Simulation summary

- Au2Cu (space group P-62m), (10-10) surface, 13.0 Å film: r2SCAN+D3(BJ) D(E) averaged from about 0.2 eV below to about 0.2 eV above E$_{F}$ 0.289 states/eV per atom
- (11$\bar{2}$0)-oriented Hg$_{2}$Zn$_{2}$S$_{3}$Te surface (space group #156), 8.1 Å thick: LDA (remark: doubtful: it includes the strain energy of another functional's geometry) surface energy 0.21 J m⁻²
- YCuSb$_{2}$ (space group #129): PBEsol calculated energy gap 0.00 eV
- Mn$_{3}$SnN (space group #63): BEEF-vdW (remark: doubtful: it includes the strain energy of another functional's geometry) E$_{f}$ -0.03 eV atom⁻¹
- Pd3AuIn (space group Cmcm), (100) surface, 6.9 Å film: PBEsol D(E) averaged from about 0.2 eV below to about 0.2 eV above E$_{F}$ 0.579 states/eV per atom
- Ti10PdSb5 (space group C2), neutral C interstitial, 32-atom cell: r2SCAN greatest distance moved by any host atom 0.459 Å
- LaIrO5 (space group C2/c), N substituting for O (site 1 of 3), 5% N: PBEsol D(E) averaged from about 0.4 eV below to about 0.4 eV above E$_{F}$ 0.595 states/eV per atom, spin polarization around the Fermi energy 4.56 %, M$_{tot}$ per cell 2.755 μ_B, highest spin moment of any atom 0.223 μ_B
- CdHg$_{5}$SeTe$_{5}$ (space group #1), tellurium-site chlorine (site 1 of 5), 1 of 10 replaced: r2SCAN+D4 (remark: doubtful: it includes the strain energy of another functional's geometry) energy of substitution -0.37 eV
- Cu$_{12}$InGaSn$_{2}$ (space group #187): AM05 (remark: doubtful: it includes the strain energy of another functional's geometry) E$_{f}$ -0.02 eV atom⁻¹
- ZrTiSnS$_{6}$ (space group #146), two-dimensional (2D) nanosheet, 2-layer slab: rVV10 (remark: doubtful: the cells may differ in a second way, such as a distortion that only some of them made, so their differences needn't come from the stated change) ionization potential (IP) 6.63 eV
- SnSi$_{3}$Se$_{8}$ (space group #5): BEEF-vdW E$_{f}$ -0.39 eV atom⁻¹
- In$_{3}$Ga$_{4}$PAs$_{6}$ (space group #1), neutral gallium antisite on the arsenic site (site 2 of 6), 28-site supercell, all Δμ = 0 relative to the elemental phases: PBEsol formation energy E$_{f}$ 1.76 eV
- Co$_{2}$RuNiCu$_{3}$ (space group #38): PBEsol+DMFT calculated energy gap 0.00 eV
- RbKAg2Cl6 (space group P-1): HSE06 (remark: doubtful: it includes the strain energy of another functional's geometry) enthalpy of mixing ΔH$_{mix}$ from the C2/c end members KAgCl$_{3}$ and RbAgCl$_{3}$ -1.401 meV per atom
- NiTl$_{6}$ (space group #123): r2SCAN atomic volume 26.8 A^3/atom
- InGa$_{3}$As$_{2}$Sb$_{2}$ (space group #8): PBEsol aggregate shear-wave velocity V$_{S}$ 2.312 km/s, Debye temperature Θ$_{D}$ from the average sound velocity 255.6 K
- (100)-oriented Ag$_{5}$Cu$_{4}$ surface (space group #42), 7.8 Å thick: LDA workfunction 4.48 eV
- Ta2MoVS8 (space group Pmm2): HSE12s highest spin moment of any atom 1.640 μ_B
- Na5InO4 (space group Pmmn), (010) surface, 15.2 Å film: HSE06 calculated lowest direct bandgap 2.725 eV
- CaMgBi (space group I4/mmm): PBEsol D(E) averaged from about 0.2 eV below to about 0.2 eV above E$_{F}$ 0.244 states/eV per atom, Voigt–Reuss–Hill shear modulus 25.62 GPa, VRH Young's modulus 63.57 GPa, elastic stiffness coefficient c$_{11}$ 75.99 GPa, elastic stiffness coefficient c$_{12}$ 34.87 GPa, elastic stiffness coefficient c$_{13}$ 15.48 GPa
- K$_{2}$PdTe$_{2}$ (space group #12): HSE06 calculated max. energy gap near E$_{F}$ 0.921 eV, calculated E$_{LUMO}$ − E$_{HOMO}$ 0.921 eV
- (11$\bar{2}$0)-oriented K$_{4}$HgP$_{2}$ surface (space group #166), 11.2 Å thick: PBEsol surface energy 0.30 J m⁻²
- johachidolite (CaAlB$_{3}$O$_{7}$), neutral aluminum antisite on the boron site (site 2 of 2), 48-site supercell, all Δμ = 0 relative to the elemental phases: PBEsol formation energy E$_{f}$ 0.59 eV
- LuO$_{2}$ (space group #12): CAM-B3LYP calculated max. energy gap near E$_{F}$ 9.298 eV, calculated E$_{LUMO}$ − E$_{HOMO}$ 9.298 eV